Computed values

Within HSE06 ΔSCF, an O atom (bonded to 3 Al at 1.81 to 1.83 Å; 2.4 Å from the defect's centre; 3.9 Å into the amorphous Al2O3 from the other interface) at an O vacancy (charge 0; 5.2 Å into the amorphous Al2O3 from the interface) in a stack of amorphous ZrO2/amorphous Al2O3 heterostructure (remark: atoms' shifts narrowly missed their lab check; one small model of the interface) is found to have a defect-induced shift in the O 1s binding energy of the same atom of 0.23 eV.
Within HSE06, N_O-Zr_Hf in monoclinic HfO2 (charge 0, spin 1/2, on the O site with 3 Hf at a mean 2.08 Å, about C1 symmetry, nucleus: O with 3 Hf at 2.04 to 2.14 Å, 2.8 Å from the atom with the most spin) (remark: this charge is never the stable one) is found to have an isotropic ¹⁷O HFCC of -8.78 MHz, an anisotropic part b of the ¹⁷O hyperfine interaction (A∥ = a_iso + 2b) of -5.20 MHz, a ¹⁷O quadrupole coupling constant of -0.71 MHz, a ηQ of 0.56, a net spin within the atom's Voronoi cell of 0.030 electrons and a s-orbital spin population in the atom's PAW sphere of 0.001 electrons.
the reaction Sc(N(CH3)2)3(g) + SiH3CH3(g) → ScSi(s) + 3 CH3NCH2(g) + 5/2 H2(g) + CH4(g) was studied in CCSD(T) with measured sublimation enthalpies and rev-vdW-DF2's formation energy of the solid, where its ΔH_rxn(298 K) equals 2.00 eV.
Within HSE06 on r²SCAN geometries, AlSb:C (F-43m, [C] = 1.1×10²¹ cm⁻³, 6.25% of the Sb sublattice) (periodic impurity array (q = 0), undoped r2SCAN+rVV10 latt. params., w/o SOC) (remark: not checked against measurements) is found to have a carrier group velocity at the Fermi surface divided by that of the pristine host band, corrected for the array's zone folding of 1, an unfolded spectral weight at the Fermi level of 79 %, a site-projected band weight on C (Fermi surface) of 0.6 % and a host band weight on the substitution site before doping (at the Fermi surface) of 5.4 %.
The band of the torsion of CH3 bonded to N (one mode per cell) at the reacting site after the step SiMe3(NMe2) → SiMe3* + NMe2* on clean GaAs(110) (cell area 1.4 nm²) was studied in r²SCAN+rVV10 (remark: the product may have lower forms), where its harmonic vibrational wavenumber ν̃ equals 323 cm-1 and its ν̃_harm with H replaced by ²H equals 241 cm-1.
Within r²SCAN+rVV10, the reaction H* + H* → H2(g) (recombinative desorption) at two bonded surface atoms (In-H and P-H) on InP(111)A-2×2, otherwise clean (1.80 nm² surface cell) (remark: not checked against measurements) is found to have a reaction energy ΔEr to the isolated products of 0.13 eV, a reaction energy to the adsorbed products, before desorption of 0.08 eV and a desorption energy of the gaseous product of 0.05 eV.
Ga_As point defect close to the Al2O3/GaAs(001) interface, As-terminated on the GaAs side (1.5 Å into the GaAs from interface 2, the lower As-terminated (001) face of GaAs against Al2O3, at a site bonded to 1 Al + 1 As + 2 Ga, Fermi level at the VBM of GaAs, against α-Ga and grey As) was studied in HSE06 (remark: one site in one model; includes a wider rearrangement of the stack; a hybrid's energy for a metal is a doubtful reference; not checked against measurements), where its E_f (q = 0) equals 1.15 eV.
A Ga atom (in Cl2Ga; bonded to 2 Cl, and to Ta of the surface) of reacted GaCl3 (split into Cl2Ga (on Ta) and Cl (on Ta)) on clean c-TaN(100) with a distorted structure (adsorbed at an areal density of 0.65/nm²) was studied in r²SCAN ΔSCF on r²SCAN+rVV10 geometries (remark: its lab check passed, but had no case like this; the thin slab distorts; the surface is metastable, as it has a lower form; the slab is probably too thin, so it may be 0.4 eV off; its calibration, in a metal, may not carry over; other products may be lower), where its Ga 2p3/2 core-level binding energy (CLBE, Fermi-level reference, aligned to one measured peak) equals 1116.96 eV.
The reaction Si-H* + Ti(C5Me5)(OMe)3 → Si-Ti(C5Me5)(OMe)2* + MeOH (ligand exchange on a hydrogen-ended surface) on Si(100)-(2×1):H (one H per dimer atom) (1.18 nm² supercell) was studied in r²SCAN+rVV10 (remark: not checked against measurements; the saddle may be that of another motion), where its E(TS) − E(adsorbed reactants) equals 1.22 eV, its relative energy of the TS (separated reactants = 0) equals 0.49 eV, its back-reaction barrier from the surface-bound products equals 0.06 eV and its overall activation energy (maximum energy increase from any state to any later state, including desorption) equals 1.39 eV.
Within ωB97M-V/SMD//B3LYP-D4 with 12 explicit outer waters plus a DLPNO-CCSD(T) correction found without them, the reaction [Pd(C3H3O4)(H2O)3]⁺ ⇌ [Pd(C3H2O4)(H2O)2] + H2O + H⁺ in aqueous solution (ligand, in any protonation state: malonate) (remark: the same calculation in ωB97M-V/SMD missed its lab check; the method's mean absolute error on like measurements is 1.9 log units) is found to have a pKa (25 °C) of -1.8.
A Zn atom (bonded to 4 O; 3.83 Å from the defect) at interstitial H (charge -1; as H on metal; nearest metals In at 1.8 Å, In at 1.9 Å, Zn at 2.9 Å, Zn at 3.0 Å and Zn at 3.2 Å) in amorphous ternary oxide containing indium and zinc in a mole ratio of 1 to 1 was studied in LAK on r²SCAN geometries (remark: such values missed their lab check; a learned potential made the glass; usually not the lowest form at this charge), where its zinc-67 quadrupolar coupling C_Q equals 27.4 MHz.
An In atom (bonded to 5 O; 3.77 Å from the defect) (the higher in coupling of 2 such) at interstitial H (charge -1; as H on metal; nearest metals Ga at 1.6 Å, In at 2.0 Å, Zn at 3.0 Å, Ga at 3.1 Å and In at 3.5 Å) in non-crystalline In–Ga–Zn oxide with [In]:[Ga]:[Zn] = 2:3:1 was studied in LAK on r²SCAN geometries (remark: such values missed their lab check, which had only other elements; a learned potential made the glass; usually not the lowest form at this charge; includes a lasting rearrangement of the glass), where its C_Q(¹¹⁵In) equals 179 MHz.
Within HSE06, Al on Si's site next to interstitial F in α-quartz SiO2 in P3221 (net spin 1 μB at charge -1 and 0 μB at charge -2) (remark: it has rearranged away from the named sites; the pair isn't bound at some charges; such barriers missed their lab check, and real ones can be far lower) is found to have an Eb,n (classical, CC diagram, q = -1 before capture) of 0.45 eV and a nonradiative electron capture barrier in the Marcus approximation, charge state -1 before capture of 0.82 eV.
Within HSE06, an O vacancy capturing one H in amorphous In-Sn-O (In:Sn = 5:1) (average over sites) (remark: a learned potential made the glass; not checked against measurements; in r2SCAN it would probably ionise first at some sites) is found to have a lowest Eb, metal-bound H → OH, single hop, charge +1 of 1.18 eV.
An O atom (neighbours Ga at 1.87 Å (which has 4 O), Ga at 1.97 Å (4 O), In at 2.29 Å (5 O), In at 2.54 Å (6 O); 3.96 Å from the defect) at an O vacancy holding one H (charge 0; as H on metal; the missing O was bonded to 3 In and 1 Ga; nearest metals Ga at 1.7 Å, In at 2.2 Å, In at 2.7 Å, In at 2.8 Å and Ga at 3.5 Å) in amorphous In-Ga oxide (In:Ga = 1:1) was studied in r2SCAN (remark: a learned potential made the glass; this form is never the stable one in HSE06), where its s-orbital spin population in the atom's PAW sphere equals 0.008 electrons and its α minus β p-electron population in the atom's PAW sphere equals 0.065 electrons.
Within r²SCAN+rVV10, one Na atom on free-standing graphene with a single C vacancy under 4% biaxial tensile strain (as-landed position, N_sheet = 71 with PBC) is found to have a Φ (atom side) of 3.81 eV.